According to HSE06 hybrid DFT, the Mg_Al–Li_Al pair in wurtzite aluminum nitride (charge -1, spin 1, about Cs symmetry, nucleus: Al with 4 N at 1.87 to 1.91 Å, 5.0 Å from the atom with the most spin) (remark: the isotropic part lacks core polarization) has a smallest-magnitude principal component of A(²⁷Al) of -10.6 MHz, an intermediate-magnitude principal value of the ²⁷Al hyperfine tensor of -12.4 MHz and a largest-magnitude principal value of the ²⁷Al hyperfine tensor of -12.6 MHz.